First-principles data

compound; space group; method; magnetic moment [Bohr magnetons per atom]
Cu2ZnSiTeSe3; P1; r²SCAN; 0.00
CuGaS4Sn; I-4; r²SCAN; 0.00
Al2GeN4Zn; I-42m; r²SCAN; 0.00
Co7Ti; Fm-3m; PBEsol; 1.05
Zr2NiP2; P63/mmc; r²SCAN; 0.00
Al3BC; P63/mmc; r²SCAN; 0.00
Cu2RbS3; Cmcm; r²SCAN; 0.00
GaNiY; Pnma; r²SCAN; 0.00
Y6Sb5Te; C2/m; r²SCAN; 0.00
Na2H(BH4); Cm; r²SCAN; 0.00
Sr2CrO5; C2/m; r²SCAN+U; 0.00
InNbO3; R3m; r²SCAN; 0.00